DFT results

Formula, System, Functional, Remark, "Et − EV (0/-1, m-HfO2) [eV]"
O vacancy with 2 N in place of 2 O beside it near the interface of monoclinic HfO2(001) on amorphous SiO2, 0.7 Å from interface 1 in m-HfO2, TASK, one site in one model; the same calculation in HSE06 missed its lab check, 4.34